First-principles data

1. monoclinic Ca3Ge2P4 (P21/c, #14): DFT (r2SCAN) κL along a at 300 K (BTE, r2SCAN) 4.40 W/(m K), phonon thermal conductivity along b at 300 K from r²SCAN Boltzmann transport calculations 3.99 W/(m K), lattice thermal conductivity along the c axis at 300 K (BTE, r2SCAN) 5.54 W/(m K), phonon mean free path at which the normalized cumulative κL reaches 0.5 (BTE with r2SCAN, T = 300 K) 54.5 nm, isotope-pure κph at T = 300 K, averaged over directions (BTE, r2SCAN) 4.66 W/(m K), relative weight of four-phonon processes in the scattering of heat-conducting phonons at 300 K (r2SCAN Boltzmann transport) 3.6 %
2. Zn2Fe3CrO8 (R-3m): r2SCAN+U shear modulus μ 76 GPa, Young's modulus 200 GPa
3. cubic Cu7Pt (Fm-3m, #225): DFT (r2SCAN) K0 178 GPa
4. Mg3HgTe4 (P-43m): DFT (r2SCAN) computed Kane energy EP of the lowest direct interband transition 7.27 eV
5. K2NiF4-type FeSr2O4: DFT (r2SCAN) ρ_calc 5.38 g cm⁻³, E_hull (compound itself excluded from the hull) -22 meV/atom, cohesive energy (E_coh) 5.32 eV per atom, DOS at the Fermi level 0.11 per eV per atom
6. Co2(CO3)(OH)2 (P21/c): r2SCAN+U largest site-resolved magnetic moment 2.62 μB, net magnetization 0.00 T, min(E_non-FM) − EFM -15 meV per magnetic atom
7. trigonal ScCuS2(10-12) slab (P3m1, #156): DFT (r2SCAN) γ_surf 0.55 J/m^2
8. monoclinic Sc3Te2Se2 (C2/m, #12): the Boltzmann equation for a metal (r2SCAN, scaled by Ziman's formula, with PBEsol's spin-orbit correction) phonon contribution to the resistivity at 77 K from Ziman's formula with the r2SCAN functional and any spin-orbit coupling (SOC) correction 6.02 μΩ·cm